First-principles data

[r2SCAN+rVV10] CsNaSiF6 (#216): E_form = -3.35 eV per atom
[r2SCAN meta-GGA] W2Ge (I4/mcm): magnetic moment = 0.00 μ_B/atom
[r2SCAN+D3] HgAuSCl (#57): theoretical density = 7.64 g/cm^3, energy relative to competing phases = 42 meV per atom
[r2SCAN meta-GGA] TiVNiAl7 (I4/mmm), no spin: theoretical density = 4.00 g/cm^3, cohesive energy = 4.34 eV per atom, density of states at the Fermi level = 0.259 per eV per atom
[r2SCAN+rVV10] RaBa2Ac2Sb2Se2S (#160): theoretical density = 6.18 g/cm^3, cohesive energy = 4.75 eV per atom
[r2SCAN with independent particles and HSE06's gap] Na3Lu5Au2O10 (#166), gap: HSE06, wavelength: 589, thickness: 500: IPA optical dielectric constant = 4.36
[DD-r2SCANH with spin-orbit coupling] KGe2N3 (Cmc21): theoretical band gap = 3.90 eV
[r2SCAN meta-GGA] KMgNiF7 (#74): theoretical density = 3.13 g/cm^3, energy relative to competing phases = 40 meV per atom, cohesive energy = 4.00 eV per atom
[r2SCAN linear response, Monte Carlo] MnFeVTe3 (#160), transition: Néel: Néel temperature from linear-response theory = 148 K
[DFT (PBE)] CaBe2GeSi (#107): E_form = -0.23 eV per atom
[r2SCAN+rVV10] Na2PtAs (Cmcm): theoretical density = 6.34 g/cm^3, energy relative to competing phases = 33 meV per atom, cohesive energy = 3.40 eV per atom, density of states at the Fermi level = 0.52 per eV per atom
[r2SCAN+U] Ce3U2O10 (#12): theoretical density = 8.58 g/cm^3, energy relative to competing phases = 10 meV per atom, density of states at the Fermi level = 0.60 per eV per atom
[r2SCAN+rVV10] RbAu2IBr6 (P1): volume = 33.7 A^3/atom
[r2SCAN with spin-orbit coupling] Li3Y2As2P (#160): electronic band gap (r2SCAN meta-GGA, SOC included) = 0.00 eV
[r2SCANh] KLiS (#129): theoretical minimum direct band gap = 4.35 eV, theoretical density = 2.01 g/cm^3, energy relative to competing phases = -41 meV per atom
[r2SCAN meta-GGA] Zr2Rh (#227): E_form = -0.57 eV per atom
[r2SCAN meta-GGA] OsIr4Cu3 (#187): shear modulus of elasticity = 140 GPa, modulus of elasticity in tension = 360 GPa
[r2SCAN meta-GGA] ZrCuZn (#91): volume = 15.9 A^3/atom
[a fit to the RPA's screening (on r2SCAN's bands)] Na2TeI6 (P-31m): range-separation parameter = 1.10 Å⁻¹
[DD-r2SCANH with spin-orbit coupling] PTeO3F3 (Cc): theoretical band gap = 8.78 eV
[DFT (PBE)] SmNi2Sn2 (P21/m): shear modulus of elasticity = 25.4 GPa, modulus of elasticity in tension = 70 GPa
[r2SCAN meta-GGA] Li3RhO3 (#163): theoretical density = 4.56 g/cm^3, energy relative to competing phases = 36 meV per atom, cohesive energy = 4.30 eV per atom
[r2SCAN meta-GGA] NaSiH2 (P-3m1): volume = 18.5 A^3/atom
[PBEsol+DMFT at 600 K with a fixed double counting] HfMnAl (#38): magnetic-ion PDOS normalized to the total DOS at the poorer DMFT gap edge (0 when the gap is absent or determined by a wide band) = 0.0 %, DMFT lasting moment m averaged over the Mn sites = 1.7 Bohr magnetons